{"formula": "TiPtSTe3", "sg": "P3m1", "case": "neutral S vacancy, 24-atom cell", "xc": "r²SCAN+D3(BJ)", "N(E) within ~0.4 eV of E_F [states/eV per atom]": 0.329, "spin polarization near the Fermi level [%]": 35.42, "net magnetic moment of the simulation cell (spin only) [Bohr magnetons]": 2.337, "maximum site-projected spin moment [Bohr magnetons]": 0.722}
{"formula": "Hf5Te4", "sg": "No. 87", "case": "point defect Sn_Hf (13-fold site), sublattice concentration 1/15", "xc": "HSE06", "substitutional energy [eV]": 2.01}
{"formula": "TiPtS2Se2", "sg": "Pm", "case": "I substituting for Se (next to 1 Pt and 2 Ti), 1 in 8", "xc": "r²SCAN+rVV10", "substitutional energy [eV]": 0.18}
{"formula": "CaSc2Zr3N6", "sg": "No. 2", "xc": "r2SCAN", "unit cell dimension a [Å]": 3.243, "cell length b [Å]": 6.529, "lattice parameter c [Å]": 7.276}
{"formula": "Ni2CuAl4", "sg": "No. 160", "xc": "r²SCAN+rVV10", "atomic volume [A^3/atom]": 13.1}
{"formula": "GaAl3P2As2", "sg": "No. 160", "case": "neutral point defect F_i, simulation box of 32 atoms", "xc": "HSE06", "theoretical largest energy gap near the Fermi level [eV]": 2.067, "theoretical energy of the lowest unoccupied state relative to the highest occupied state [eV]": 0.000}
{"formula": "AgGa2Al5", "sg": "No. 12", "xc": "HSE06", "N(E) within ~0.4 eV of E_F [states/eV per atom]": 0.298}
{"formula": "HgSb2(110) surface", "sg": "No. 141", "case": "t_film = 10.3 Å", "xc": "r2SCAN", "average nearest-neighbor distance ⟨d_NN⟩ [Å]": 2.894, "film thickness measured between the outermost atomic centers [Å]": 8.406, "shortest interatomic distance [Å]": 2.857}